DFT results

We ran PET-MAD-S 1.6 (machine-learned potential) on YAl₃B₂N₆ (space group P3m1) and found that its softest optical mode frequency at q = 0 (negative if unstable) is -90.38 1/cm.
We ran r²SCAN+rVV10 on akimotoite (MgSiO₃) (space group R3̄) (-2% uniaxial strain along [0001]) and found that its softest optical mode frequency at q = 0 (negative if unstable) is 306.0 1/cm.
When the Mn-Co-Pt compound Mn₃Co₃Pt₂ (space group P4mm) is calculated with MACE-MPA-0 (machine-learned potential) (remark: not the ground state), the atomic volume is 13.1 Å³/atom.
We ran PBE on VNbO4 (space group Cmmm) and found that its atomic volume is 11.2 Å³/atom.